First-principles data

hexagonal NbWS₂Se₂ (P6̄m2, No. 187), neutral vacant tungsten site, supercell size: 24 atoms; r²SCAN+D3(BJ); density of states N(E) averaged over approximately E_F ± 0.4 eV 0.643 states/eV per atom